Simulation summary

Re_2 cluster on graphene, minimum-energy surface-parallel geometry / r2SCAN+rVV10 / shortest Re-Re distance in the cluster 2.11 Å / nearest-neighbour distance to surface C 2.23 Å / total Bader charge of the cluster 0.71 e / net Hirshfeld spin moment of the cluster 0.0 μB / energy to detach the cluster from the support with its shape held frozen (positive if bound) 1.48 eV